[a mean-field microkinetic model on rev-vdW-DF2 (worse than guessing on published processes)] thermal CoSi ALD on Co/Si-terminated CoSi(100) using the pulse sequence Co(iPr-dad)2/SiCl4/H2, doses: 10 Pa for 2 s then 100 Pa for 10 s then 100 Pa for 10 s, with 5 s purges, iPr-dad: 1,4-diisopropyl-1,4-diazabutadiene (remark: this model missed its lab check; growth from the precursor alone may be false; the model has no sink for the precursor's carbon, so any that stays limits growth; self-limited growth): net growth per cycle (GPC) of Co at 300 °C = 1.3 atoms/nm², net growth per cycle (GPC) of Si at 300 °C = 1.3 atoms/nm², net growth per cycle (GPC) of Co at 400 °C = 1.3 atoms/nm², net growth per cycle (GPC) of Si at 400 °C = 1.3 atoms/nm²
[a mean-field microkinetic model on optB88-vdW//rev-vdW-DF2 (worse than guessing on published processes)] thermal ALD of CoSi2 on Si-terminated CoSi2(111) from CoCp(CO)2, then SiH3Cl, doses: 10 Pa for 2 s then 100 Pa for 10 s, with 5 s purges (remark: this model missed its lab check; growth from the precursor alone may be false; the model has no sink for the precursor's carbon, so any that stays limits growth; some by-products' volatility is assumed; no growth of CoSi2, with solid C favoured; that may be false, as this functional puts deposition too far uphill; not yet steady): net growth per cycle (GPC) of Co at 100 °C = 0.00 atoms/nm², net growth per cycle (GPC) of Si at 100 °C = 0.0052 atoms/nm²